Calculations on diffusion of interstitial chlorine in alpha-quartz germania (P3121, No. 152) (path: the lowest for long-range travel along one line, charge -1) with DFT (PBEsol) (remark: a rival form or path lies close; not checked against measurements) yield a ΔVm (> 0 if the migration barrier rises under compression) of 1.7 Å³, a biaxial strain sensitivity of the activation energy for migration, (001) plane, tension positive of -7 meV/%, a (∂Em/∂ε)_min over orientations, uniaxial stress along [100], tension positive of -33 meV/% and a maximum strain derivative of the migration barrier over orientations, uniaxial stress along [100] (tensile strain positive) of 20 meV/%.
Calculations on diffusion of interstitial argon in wurtzite beryllium oxide (P63mc, No. 186) (path: the lowest for long-range travel, charge 0) with r2SCAN meta-GGA (remark: a rival form or path lies close; not checked against measurements) yield a ΔVm (> 0 if the migration barrier rises under compression) of -0.7 Å³, a biaxial strain sensitivity of the activation energy for migration, (001) plane, tension positive of -279 meV/%, a (∂Em/∂ε)_min over orientations, uniaxial stress along [100], tension positive of -161 meV/% and a maximum strain derivative of the migration barrier over orientations, uniaxial stress along [100] (tensile strain positive) of 7 meV/%.
With HSE06 hybrid DFT, we obtain for diffusion of interstitial chromium in InP (indium phosphide) (path: the lowest for long-range travel, charge +1) (remark: the same calculation in r2SCAN missed its lab check) a ΔVm (> 0 if the migration barrier rises under compression) of -0.7 Å³, a minimum ∂Em/∂ε_biax over orientations, (001) plane, tensile strain positive of 3 meV/%, a strain derivative of the migration barrier for biaxial strain in the (001) plane (tensile positive), maximum over orientations of 3 meV/%, a (∂Em/∂ε)_min over orientations, uniaxial stress along [110], tension positive of 1 meV/% and a maximum strain derivative of the migration barrier over orientations, uniaxial stress along [110] (tensile strain positive) of 1 meV/%.
Calculations on migration of the Sc_Ga–V_Ga pair in GaP (gallium phosphide) (path: the lowest for long-range travel, charge -3) with HSE06 hybrid DFT (remark: a rival form or path lies close; not checked against measurements) yield a ΔVm (> 0 if the migration barrier rises under compression) of -1.5 Å³, a minimum ∂Em/∂ε_biax over orientations, (001) plane, tensile strain positive of -43 meV/%, a strain derivative of the migration barrier for biaxial strain in the (001) plane (tensile positive), maximum over orientations of 88 meV/%, a (∂Em/∂ε)_min over orientations, uniaxial stress along [110], tension positive of -29 meV/% and a maximum strain derivative of the migration barrier over orientations, uniaxial stress along [110] (tensile strain positive) of 80 meV/%.
Calculations on migration of the Au_Nb–V_Nb pair in Nb (niobium) (path: the lowest for long-range travel) with RPBE (remark: an unconfirmed saddle; the same calculation in PBEsol missed its lab check) yield a ΔVm (> 0 if the migration barrier rises under compression) of 1.2 Å³, a minimum ∂Em/∂ε_biax over orientations, (110) plane, tensile strain positive of -66 meV/%, a strain derivative of the migration barrier for biaxial strain in the (110) plane (tensile positive), maximum over orientations of 53 meV/% and a dE_m/dε (uniaxial stress ∥ [100], tensile ε > 0) of -4 meV/%.